Within HISS, a (101) film of Sr2Ag2In (roughly 9 angstroms thick, using the ordered phase's crystallographic axes, outermost strontium atoms replaced by barium) is found to have a vacuum work function of 2.38 eV.

Neutral O in an interstitial position in V3Pd4 (P6/mmm, no. 191) (palladium-rich, 28 atoms/cell) was studied in BEEF-vdW (remark: doubtful: it includes the strain energy of another functional's geometry), where its formation energy E_f equals -1.45 eV.

A neutral missing Se atom (site 2 of 3) in Hf2VS3Se3 (P1, no. 1) (36 atoms per supercell, pure elements as reference) was studied in rVV10, where its formation energy E_f equals 0.92 eV.

Within HSE, a (110)-oriented Fe4CoGa surface (P4/mmm, no. 123) (8.1 Å thin film) (remark: doubtful: the cells may be in different spin or electronic states, so their differences needn't come from the stated change) is found to have a N(E) within ~0.2 eV of EF of 0.273 states/eV per atom, a spin polarisation near the Fermi level of -7.37 % and a highest spin moment of any atom of 3.277 μB.

Within r²SCAN, PdNiCu4 (P4/mmm, no. 123) is found to have a lattice parameter a of 2.675 Å, a unit cell dimension c of 9.954 Å, a mass per unit volume of 9.778 g/cm3, a mean nearest-neighbour (NN) spacing of 2.487 Å and a minimum atomic pair distance r_min of 2.444 Å.

a (10-11)-oriented KRuO3 surface (R-3m, no. 166) (17.9 Å thin film) was studied in r²SCAN, where its computed band-gap energy equals 0.00 eV.

Within BEEF-vdW, a (110)-oriented Pb3Sn2S4Se surface (I4mm, no. 107) (11.7 Å thin film) (remark: doubtful: it includes the strain energy of another functional's geometry) is found to have a surface energy of 0.18 J/m².

S substituting for P in Ca5SbP2 (Fmmm, no. 69) (site fraction 1/8) was studied in r²SCAN, where its N(E) within ~0.4 eV of EF equals 0.272 states/eV per atom.

NiPt3Pd8Tl4 (I4/mmm, no. 139) was studied in r²SCAN, where its N(E) within ~0.4 eV of EF equals 0.722 states/eV per atom, its spin polarisation near the Fermi level equals -20.60 %, its highest spin moment of any atom equals 0.964 μB and its PtPd2Tl–NiPd2Tl mixing energy (P4/mmm endmembers as reference) equals -1.49 meV/atom.

A sheet of MnCoSe2 (P-4m2, no. 115) (2 ML) was studied in r2SCAN+rVV10, where its computed band-gap energy equals 0.00 eV.

Within GGA-PBEsol, TiMnCoSn (F-43m, no. 216) is found to have a mean atomic volume of 13.4 Å^3/atom.

A neutral missing vanadium atom in VRu2Zn (Fm-3m, no. 225) (cell size N_atoms = 32) was studied in r²SCAN, where its mean outward displacement of first-shell atoms from the defect site equals -0.033 Å and its maximum atomic displacement in the host lattice equals 0.033 Å.

Within r2SCAN+rVV10, Co2Al2Ge (P-3m1) is found to have a N(E) within ~0.4 eV of EF of 0.587 states/eV per atom.

Fe6ZnGe (P4/mmm) was studied in GGA-PBEsol, where its N(E) within ~0.4 eV of EF equals 0.665 states/eV per atom, its spin polarisation near the Fermi level equals -22.61 % and its highest spin moment of any atom equals 2.455 μB.

A (110) film of Sc2PtSn (about 9 Å thick (on the ordered crystal's own axes)) was studied in r²SCAN, where its vacuum work function equals 3.75 eV.

A neutral Zr-on-Hf antisite (site 3 of 3) in Hf6ZrN7 (C2/m, no. 12) (42 atoms per supercell, pure elements as reference) was studied in GGA-PBEsol (remark: doubtful: it relaxed to a cell whose proportions differ from the given one's by over 8%), where its formation energy E_f equals -0.16 eV.

Mn substituting for Mg in MgLa2N2 (I4/mmm, no. 139) (site fraction 1/5) was studied in HSE, where its energy of substitution equals -0.21 eV.

Cu2CdTiSe2Te2 (Fmm2, no. 42) was studied in r²SCAN, where its lattice parameter a equals 8.454 Å, its lattice constant b equals 8.418 Å, its unit cell dimension c equals 11.70 Å, its mass per unit volume equals 5.590 g/cm3, its mean nearest-neighbour (NN) spacing equals 2.501 Å and its average distance between Ti and its 4 nearest neighbours equals 2.528 Å.

Within MEAM (force field), FeCo2Ni (P4mm) (remark: without LO-TO splitting) is found to have an ω_max(Γ) of 277 1/cm.

Within GGA-PBEsol, W3CrB4 (P1, no. 1) is found to have a N(E) within ~0.4 eV of EF of 0.465 states/eV per atom.

A sheet of niobium oxide dibromide (P-1, no. 2) (2 ML) was studied in DFT-LDA, where its ionisation energy equals 5.77 eV.

Within BLYP+D3, Cl substituting for N in wurtzite boron nitride (4.17% Cl-doped) (remark: doubtful: the moment doesn't fit the electron count, so bands are partly filled on this k-mesh) is found to have a computed width of the largest electronic gap close to EF of 4.312 eV and a computed E_gap (HOMO-LUMO) of 0.000 eV. Measurements on undoped BN (hexagonal, P63/mmc) find a band gap of 6.5 eV (approximate).

a (10-10)-oriented Mg3Pd2Ag3 surface (P-62m, no. 189) (18.8 Å thin film) was studied in mBEEF (remark: doubtful: it includes the strain energy of another functional's geometry), where its surface energy equals 1.19 J/m².

Within HSE12s, Ti12C3ON2 (Cmm2, no. 35) is found to have a computed band-gap energy of 0.00 eV.

Within GGA-PBEsol, a neutral Cu-on-Mn antisite in MnCu2Ga (P4/mmm, no. 123) (32 atoms per supercell, pure elements as reference) is found to have a formation energy E_f of 0.03 eV.

K substituting for Na in NaC2O2 (P2_1/c, no. 14) (site fraction 1/8) was studied in r2SCAN+rVV10 (remark: doubtful: it includes the strain energy of another functional's geometry), where its energy of substitution equals 0.07 eV.

Ti4Mo2NiRh (P4/mmm, no. 123) was studied in GGA-PBEsol, where its mean atomic volume equals 14.3 Å^3/atom.

Within GGA-PBEsol, Mg3Rh3Ge (R-3m, no. 166) is found to have a N(E) within ~0.4 eV of EF of 0.225 states/eV per atom.

A neutral N interstitial in ScNb2Rh9 (P4/mmm) (48-atom cell, from the pure elements) was studied in PET-OMat-S (machine-learned potential), where its formation energy E_f equals 0.16 eV.

The (001) surface of Ti3Nb2C4 (C2/m) (19.6 Å film) was studied in r²SCAN, where its surface energy equals 2.50 J/m².

CdIn4Sn4 (Cm, no. 8) was studied in SevenNet-0 (machine-learned potential), where its formation energy per atom equals 0.01 eV atom⁻¹.

a (110)-oriented Ti3VFe4 surface (P4/mmm, no. 123) (6.1 Å thin film) was studied in r²SCAN (remark: doubtful), where its N(E) within ~0.2 eV of EF equals 0.823 states/eV per atom, its spin polarisation near the Fermi level equals -28.10 % and its highest spin moment of any atom equals 2.122 μB.